DFT results

* Ca2ScPd4Ge3 (space group P-4m2): HSE06 atomic volume 19.5 A^3/atom
* orthorhombic Sr₂Bi₂Se₇ (space group Imma): r²SCAN atomic volume 30.8 A^3/atom
* HfCl2 (space group Fmm2), on the lattice of TiCl2: HSE06+D3 average nearest-neighbor distance 2.535 Å, average distance from the Hf site to its 6 nearest neighbors 2.535 Å
* orthorhombic MgPd₄Zn₂Ga (space group Cmmm), 8 GPa: r²SCAN unit cell dimension a 5.709 Å, lattice parameter b 17.19 Å, lattice constant c 6.734 Å, volumetric mass density 9.807 g/cm^3, average nearest-neighbor distance 2.610 Å, minimum first-shell distance around Zn 2.615 Å
* triclinic C₆Al₂Cl₁₀N₂S₄ (space group P1̄), uniaxial strain ∥ [001]: +2%, transverse dimensions constant: r²SCAN+D4 (remark: doubtful) harmonic mean of the directional hole effective masses 3.283 mₑ
* monoclinic AuSi₄P₂ (space group C2/m): HSE06 formation energy per atom 0.13 eV per atom
* monoclinic Ba₂SrPbS₄ (space group P2/m): GLLB-SC (remark: doubtful) harmonic mean of the directional hole effective masses 0.652 mₑ
* monoclinic RbK₂Tl₃I₆ (space group C2/m): GGA-PBEsol formation energy per atom -1.18 eV per atom
* tetragonal TaAgGa₂ (space group P4/mmm), in the TaCuGa₂ lattice: MS2 N(E) within ~0.2 eV of E_F 0.229 states/eV per atom, ⟨v_F⟩ 7.601 10⁵ m/s
* TaNbCo4 (space group P63mc), spins ferromagnetic: GGA-PBEsol (remark: doubtful) magnetization M 0.09 μB/atom
* tetragonal Pd₄Ag₃Al (space group I4/mmm): GGA-PBEsol lowest zone-center optical phonon frequency (negative if imaginary) 100.7 cm^-1
* ScFe6Ge4 (space group R-3m), spins parallel: LDA+SOC magnetization M 0.81 μB/atom
* monoclinic SnHgSe₂ (space group Cm): r²SCAN average distance from the Sn site to its 4 nearest neighbors 2.773 Å
* La4PdO8 (space group Cmmm): GGA-PBEsol calculated lowest direct band-gap energy E_dir 1.392 eV
* rhombohedral Pb₂ScBiO₆ (space group R3̄): HSE06 calculated bandgap energy 2.83 eV
* KCuGaF6 (space group C2): HSE06 magnetization M 0.11 μB/atom